Compound & Case & Functional & Remark & Result \\
\hline
a single Co adatom at a B step (with a triangular microfacet) of Ag(111) & - & transition-state theory on PBEsol with r2SCAN+rVV10's prefactor & the same calculation in r2SCAN+rVV10 missed its lab check on barriers & Γ$_{hop}$ per path for step descent at 25 °C 1200 s⁻¹; Γ$_{hop}$ per path for step descent at 100 °C 87000 s⁻¹; Γ$_{hop}$ per path for step descent at 250 °C 1.2e+07 s⁻¹; Γ$_{hop}$ per path for step descent at 400 °C 1.8e+08 s⁻¹ \\
the reaction SiO* → O* + Si* on Si-terminated tetragonal MoSi2(112) precovered with 14.5 O per nm² & 1.24 nm² cell & optB88-vdW//rev-vdW-DF2 & not checked against measurements; the surface itself rearranges; the layer rearranges into a higher form than its reference, and a lower one may exist; the layer has a lower arrangement that the search missed; may include a further rebuilding of the surface & ΔE$_r$ (each adsorbed species calculated separately) 0.27 eV \\
gaseous In(hmds) & name: (bis(trimethylsilyl)amido)indium & binary-encounter-Bethe (BEB) theory on G0W0 levels//ωB97X-D3(BJ) & not checked against measurements & total electron ionization cross section at 70 eV 33.5 Å²; total electron ionization cross section at 100 eV 32.1 Å²; total electron ionization cross section at 200 eV 25.0 Å²; total electron ionization cross section at 500 eV 14.6 Å²; total electron ionization cross section at 1000 eV 8.80 Å² \\
adsorbate-free bixbyite In$_2$O$_3$(111) & etch step CCl4(g) → CCl3 (near the surface, with no covalent bond to it) + Cl (on 2 In), where the CCl3 is held as a cation (CCl4 breaking its C-Cl bond), 1.78 nm² cell & transition-state theory on HSE06-D3(BJ)//r2SCAN+rVV10 & not checked against measurements & log10 of the elementary-step rate per free surface site in s⁻¹ from the gas at p = 1 Torr and T = 250 °C 1.3; log10 of the elementary-step rate per free surface site in s⁻¹ from the gas at p = 1 Torr and T = 600 °C 1.8; log₁₀ of the surface reaction rate constant k (s⁻¹) from the adsorbed state at 25 °C -2.0; log₁₀ of the surface reaction rate constant k (s⁻¹) from the adsorbed state at 250 °C 4.5; log₁₀ of the surface reaction rate constant k (s⁻¹) from the adsorbed state at 600 °C 7.9 \\